β-gallium oxide in No. 12, Rh-for-Ga substitution, charge +1, spin 1/2, on the Ga site with 6 O at a mean 2.00 Å, about Cs symmetry, nucleus: Ga with 6 O at 1.92 to 2.13 Å, 3.12 Å from the atom with the most spin, mean of 2 alike | HSE06 (remark: the isotropic part lacks core polarization) | isotropic ⁶⁹Ga hyperfine coupling a 12.0 MHz | axial ⁶⁹Ga hyperfine coupling b (A∥ = a + 2b) 1.10 MHz
gallium nitride (GaN), P-for-N substitution next to a N interstitial, charge 0, spin 1/2, about Cs symmetry, nucleus: Ga with 4 N at 1.91 to 1.96 Å, 4.7 Å from the atom with the most spin, mean of 2 alike | r²SCAN on HSE06 geometries (remark: the isotropic part lacks core polarization; in a test radical the isotropic part was over 25% off the all-electron value) | isotropic ⁶⁹Ga hyperfine coupling a 28.6 MHz | axial ⁶⁹Ga hyperfine coupling b (A∥ = a + 2b) 2.42 MHz
gallium arsenide (GaAs), As on the Ga site next to Ga on the As site, charge +1, spin 1/2, about Cs symmetry, nucleus: Ga with 4 As at 2.45 to 2.47 Å, 6.17 Å from the atom with the most spin, mean of 2 alike | DD-PBE0 on HSE06 geometries (remark: probably depends on the cell's size; sensitive to the k-mesh; the isotropic part lacks core polarization) | isotropic ⁶⁹Ga hyperfine coupling a 12.7 MHz | axial ⁶⁹Ga hyperfine coupling b (A∥ = a + 2b) 6.23 MHz
gallium phosphide (GaP), Pt-for-Ga substitution, charge +1, spin 1, about Cs symmetry, nucleus: Ga with 4 P at 2.35 to 2.38 Å, 3.9 Å from the atom with the most spin | r²SCAN on HSE06 geometries (remark: the ground state is unsure; the isotropic part lacks core polarization; in a test radical the isotropic part was over 25% off the all-electron value) | isotropic ⁶⁹Ga hyperfine coupling a 35.3 MHz | axial ⁶⁹Ga hyperfine coupling b (A∥ = a + 2b) 3.97 MHz